Calculated properties

In<sub>2</sub>S<sub>3</sub> (monolayer, structure type α-In<sub>2</sub>Se<sub>3</sub>), at +4% biaxial strain, in a form with sixfold metals and the middle anion centred (AbCaB), on the polar form's lattice
functional: r²SCAN
remark: not checked against measurements
total energy minus that of the polar structure: 255.50 meV per 5-atom cell

Ga<sub>2</sub>Se<sub>3</sub> (monolayer, structure type α-In<sub>2</sub>Se<sub>3</sub>), at +4% biaxial strain, in a form with sixfold metals and the middle anion centred (AbCaB), on the polar form's lattice
functional: HSE06 on r2SCAN+rVV10 geometries
remark: not checked against measurements
total energy minus that of the polar structure: 707.25 meV per 5-atom cell

Ga<sub>2</sub>S<sub>3</sub> (monolayer, structure type α-In<sub>2</sub>Se<sub>3</sub>), at +4% biaxial strain, in a form with sixfold metals and the middle anion moved along a lattice vector, on the polar form's lattice
functional: GGA-PBEsol
remark: not checked against measurements
total energy minus that of the polar structure: 61.66 meV per 5-atom cell

an α-In2Se3-type monolayer of In2Se3, at -1% biaxial strain, in a form with sixfold metals and the middle anion moved towards a lower metal, on the polar form's lattice
functional: r2SCAN+rVV10
remark: not checked against measurements
total energy minus that of the polar structure: -13.23 meV per 5-atom cell